Computed values

| Crystal | Case | Method | Remark | Solute binding energy at the most stable site relative to a substitutional site in bulk RuAl, negative if bound [eV] |
|---|---|---|---|---|
| Si_Al at the Σ3 (112)[1-10] STGB in CsCl-type RuAl | solute concentration at the boundary of 1 atom/0.87 nm² | RPBE | not checked against measurements | 0.07 |